polar orthorhombic (Pca21) HfO2 with Y on 6.25% of the cation sites and compensating vacancies on 1.56% of the O sites, (111) film at +3% biaxial strain, one quasi-random Hf30Y2O63 cell, lowest unconstrained path found for polarization reversal in 32 formula units by DFT (r2SCAN) (remark: not checked against measurements) -> switching barrier 19.0 meV per formula unit
amorphous ternary oxide containing indium and gallium in a mole ratio of 1 to 5, O atom (neighbours Ga at 1.89 Å (which has 4 O), Ga at 1.89 Å (4 O), Ga at 1.91 Å (5 O)), defect-free, quenched sample 1, 1 eV broadening, energy scale calibrated to ZnO's measured peak by LAK with a full core hole on r2SCAN geometries (remark: such values missed their lab check; a learned potential made the glass) -> onset of the O K-edge absorption (where the cross-section reaches 0.25 Mb) 532.97 eV, centroid of the O K-edge absorption (over 528 to 548 eV) 538.86 eV, peak energy of the O K-edge absorption (1st of 4 peaks) 534.4 eV, peak energy of the O K-edge absorption (2nd of 4 peaks) 536.5 eV, peak energy of the O K-edge absorption (3rd of 4 peaks) 538.8 eV, peak energy of the O K-edge absorption (4th of 4 peaks) 544.9 eV
HCl-modified H:Si(100)-(2×1) (3.4 added HCl/nm², originally one H per dimer atom), recoil ejection of H from the surface, kick along the outward normal to the H atom, which has 1 H-Si bond to the surface and lies 2.10 Å below the highest atom, 1.18 nm² cell at 0 K, one trajectory after a recoil of 3.711 eV by r2SCAN molecular dynamics -> force pulling the H back (at 2.14 fs) 2.97 eV/Å, force pulling the H back (at 4.96 fs) 2.45 eV/Å, force pulling the H back (at 9.23 fs) 0.77 eV/Å, force pulling the H back (at 15.25 fs) 0.30 eV/Å, force pulling the H back (at 22.88 fs) 0.11 eV/Å, force pulling the H back (at 33.13 fs) 0.04 eV/Å
V_O + 2 F near the m-HfO2(001)/a-SiO2 interface, 0.8 Å into the monoclinic HfO2 from interface 2 by hybrid DFT (HSE06) (remark: one site in one model; a lower state of another sort isn't counted; not checked against measurements) -> binding energy (positive if bound) relative to 2 free F atoms (Fermi level at the VBM of monoclinic HfO2) 4.86 eV, binding energy (positive if bound) relative to 2 free F atoms (Fermi level at mid-gap of monoclinic HfO2) 10.54 eV
a Si dangling bond (backed by three C) near the interface of SiO2 on 4H-SiC(1-100), 0.2 Å into the 4H-SiC from interface 1, total charge 0, reaction: Si• + HF → Si-F + H by DFT (r2SCAN) (remark: one path at one site in one model; the released atom ends up bonded, not free; the products have a lower arrangement; not checked against measurements) -> reaction energy (final less initial state) 0.00 eV
cubic zinc selenide, native Se interstitial, net spin 1 μB at charge +1 and 0 μB at charge 0 by DD-r2SCAN -> transition level above valence band (+1/0) 0.54 eV, transition level below conduction band (+1/0) 2.27 eV
Mo_Ti-doped cubic SrTiO3 (Pm-3m) at 12.5% Ti-site occupancy (2.1×10^21 cm^-3), periodic array of neutral dopants, at the undoped r2SCAN lattice, no spin-orbit coupling by HSE06 on r2SCAN geometries (remark: not checked against measurements; unreliable, as the coarse k-mesh may polarize the carriers falsely; its carriers are neither clearly free nor bound) -> spin splitting of the valence band edge (minority minus majority) 0.011 eV
gas-phase dissociation CoCp(CO)(SMe2) → CoCp(SMe2) + CO by B2GP-PLYP-D3(BJ)//ωB97X-D3(BJ) (remark: not checked against measurements; a ground state's spin is unsure) -> bond dissociation energy at 0 K 2.22 eV
amorphous In-Ga oxide (In:Ga = 2:1), In atom (with a share of the trapped electrons; neighbours O at 2.12, 2.20 and 2.26 Å; nearest metal Ga at 2.88 Å; 1.81 Å from the defect) at an O vacancy (charge 0; the missing O was bonded to 2 In and 2 Ga; nearest metals In at 1.8 Å, Ga at 1.8 Å, In at 2.1 Å, Ga at 2.3 Å and Ga at 3.7 Å) by DFT (r2SCAN) (remark: not checked against measurements; a learned potential made the glass; with the core hole its sign may differ) -> initial-state In 1s binding-energy shift (relative to its element's mean in the defect-free film) 0.23 eV, initial-state In 1s binding-energy shift (relative to the same atom without the defect) 0.67 eV
wurtzite AlN (P63mc), Re on Al's site, net spin 0 μB at charge +4 and 1 μB at charge +3 by HISS (remark: an unsure charge correction; such values missed their lab check) -> emission width at 0 K (electron capture at charge +4) 0.58 eV
SiH3N(CH3)2* → N(CH3)2* + SiH3* on silicon-terminated tetragonal MoSi2(112) with 16.9 preadsorbed Si atoms/nm², 1.24 nm² cell by harmonic transition-state theory on RPBE//rev-vdW-DF2 (remark: the surface itself rearranges; the layer has a lower arrangement that the search missed; the layer rearranges into a lower form than its reference; may be too fast, as any rise to the separated fragments isn't counted) -> log10 of the forward rate constant in s⁻¹ (200 °C) 6.7, log10 of the forward rate constant in s⁻¹ (300 °C) 7.6, log10 of the forward rate constant in s⁻¹ (400 °C) 8.3
alpha-alumina, complex of Zn replacing Al and Ge replacing Al, charge +1, spin 1/2, about C1 symmetry, nucleus: Zn with 6 O at 1.92 to 2.18 Å, part of the defect, 2.08 Å from the atom with the most spin by DD-PBE0 on HSE06 geometries -> quadrupole coupling eQVzz/h of ⁶⁷Zn -34.3 MHz, net spin on the atom (in its Voronoi cell) 0.129 electrons
intragranular diffusion of Pt in bulk Ir by DFT (r2SCAN) (remark: this method missed its lab check) -> migration barrier of the pair of substitutional Pt and a vacancy on Ir sites 2.66 eV
a-In–Ga–Zn–O with cation ratio In:Ga:Zn = 2:1:1, O atom (bonded to 2 In, 1 Ga and 1 Zn; to 1 In, 1 Ga and 1 Zn without the defect; 2.54 Å from the defect) at an O vacancy with one H 3.7 Å away (charge -1; as H on metal; the missing O was bonded to 1 In, 1 Ga and 1 Zn; the metals nearest to the vacant site are In at 2.2 Å, In at 2.6 Å, Ga at 3.3 Å, Zn at 3.6 Å and Ga at 3.8 Å) by HSE06 on r2SCAN geometries (remark: such values missed their lab check; a learned potential made the glass; it may ionize in a larger cell; metals trap two of the electrons, and in HSE06 such forms are almost never as stable as charge +1; includes a lasting rearrangement of the glass) -> quadrupole coupling C_Q of ¹⁷O -3.52 MHz
amorphous ternary oxide containing indium and zinc in a mole ratio of 1 to 2, O atom (neighbours Zn at 1.93 Å (which has 5 O), Zn at 1.97 Å (4 O), Zn at 1.98 Å (4 O), Zn at 1.98 Å (4 O)), defect-free, quenched sample 3, 1 eV broadening, energy scale calibrated to ZnO's measured peak by r2SCAN with half a core hole (remark: not checked against measurements; a learned potential made the glass) -> peak cross-section of the O K-edge absorption (1st of 4 peaks) 1.13 Mb, peak cross-section of the O K-edge absorption (2nd of 4 peaks) 0.72 Mb, peak cross-section of the O K-edge absorption (3rd of 4 peaks) 0.76 Mb, peak cross-section of the O K-edge absorption (4th of 4 peaks) 0.61 Mb
Q³ α-cristobalite SiO2(101) surface (4.9 SiOH nm⁻²), band of the Si-O stretch of OH bonded to Si (mixed with the motion of the slab's own bonds; bend of OH bonded to Si; 5 modes per cell) at the reacting site before the step O-Hf(C5H5)(OH)2* + H2O → O-Hf(OH)3* + CpH (earlier: HfCp(NMe2)3 binds at O-H and loses NMe2 as HNMe2, then H2O replaces the grafted group's NMe2 with OH, releasing HNMe2 (twice)), 1.6 nm² cell by r2SCAN+rVV10 (remark: such values missed their lab check in r2SCAN+rVV10) -> harmonic wavenumber (intensity-weighted mean) 933 cm-1, harmonic wavenumber with D in place of H 914 cm-1
amorphous ternary oxide containing gallium and zinc in a mole ratio of 1 to 1, O atom (bonded to 2 Ga and 2 Zn; to 2 Ga and 1 Zn without the defect; 3.30 Å from the defect) at interstitial H (charge +1; as a hydroxyl; nearest metals Ga at 2.4 Å, Zn at 2.6 Å, Zn at 2.6 Å, Ga at 2.6 Å and Zn at 2.7 Å) by LAK on r2SCAN geometries (remark: such values missed their lab check; a learned potential made the glass) -> quadrupole coupling C_Q of ¹⁷O 3.15 MHz
amorphous In-Ga-Zn oxide (In:Ga:Zn = 1:4:1), Ga atom (bonded to 4 O; 3.76 Å from the defect) at interstitial H (charge +1; as a hydroxyl; nearest metals Zn at 2.5 Å, Ga at 2.6 Å, In at 2.6 Å, Ga at 2.8 Å and Ga at 2.8 Å) by DFT (r2SCAN) (remark: not checked against measurements; a learned potential made the glass; includes a lasting rearrangement of the glass; without the cell's charged background, about 0.2 eV higher per unit of positive charge; with the core hole its sign may differ) -> initial-state Ga 1s binding-energy shift (relative to its element's mean in the defect-free film) -0.05 eV, initial-state Ga 1s binding-energy shift (relative to the same atom without the defect) 0.00 eV
anatase TiO2 with 1 Lu for Ti and 1 Ta for Ti in 16 formula units, lowest arrangement found, stress-free, space group Pm by r2SCAN+rVV10 (remark: not checked against measurements) -> largest displacement of O from its ideal site 0.22 Å
amorphous ternary oxide containing indium and gallium in a mole ratio of 1 to 1, In atom (bonded to 5 O; 2.80 Å from the defect) at an O vacancy (charge +2; the missing O was bonded to 3 In and 1 Ga; nearest metals In at 2.3 Å, Ga at 2.4 Å, In at 2.6 Å, In at 2.8 Å and In at 3.8 Å) by HSE06 on r2SCAN geometries (remark: such values missed their lab check, which had only other elements; a learned potential made the glass; the sign means little, as η is near 1) -> quadrupole coupling C_Q of ¹¹⁵In 471 MHz
reaction Rh(CH2CHCHCH2)(Cp)* → Rh(CH2CHCHCH)(Cp)* + H* on Rh(111) by optB88-vdW//rev-vdW-DF2 (remark: the same calculation in rev-vdW-DF2 missed its lab check; an adsorbate's ring lies on the surface, and has nearly left its metal; DFT didn't follow the whole path) -> activation barrier from the adsorbed reactant 0.76 eV
intralayer Fe interstitial in free-standing monolayer 1T-PtSe2 by hybrid DFT (HSE06) (remark: such sites, shapes and spins missed their lab check) -> net spin moment (charge +1) 5 μB, distance from the Fe atom to its nearest neighbour, Se (charge +1) 2.40 Å, Bader charge of the Fe atom (charge +1) 1.16 e, distance from the Fe atom to its nearest neighbour, Pt (charge 0) 2.39 Å, Bader charge of the Fe atom (charge 0) 1.17 e, net spin moment (charge -1) 3 μB
amorphous HfO2 film on amorphous In3GaZn2O8, O atom (bonded to 1 Zn at 1.98 Å and 3 Hf at 2.06 to 2.55 Å; 2.1 Å from the defect's centre; 1.8 Å into the amorphous HfO2 from the interface) at an O vacancy (charge 0; 0.1 Å into the amorphous HfO2 from the interface) in a stack by r2SCAN ΔSCF on HSE06 geometries (remark: atoms' shifts narrowly missed their lab check; one small model of the interface) -> core-level O 1s binding-energy shift (relative to the same atom without the defect) 0.11 eV
pristine C54 TiSi2(001), C atom (bonded to 3 H and C, and to Ti of the surface) of intact adsorbed Ta(NtBu)(NEt2)3, coverage 0.64 per nm² by RPBE ΔSCF on r2SCAN+rVV10 geometries (remark: not checked against measurements; the thin slab distorts; the surface is metastable, as it has a lower form; partly dissociated, with a bond stretched by over 18%; at best metastable, as a reacted form is lower; a bond of the surface opens) -> core-level C 1s binding-energy shift (relative to C bonded to 3 H and C in gaseous Ta(NtBu)(NEt2)3, 1.53 Å from its heavy neighbour, after adding the adsorbate-free surface's work function) -0.93 eV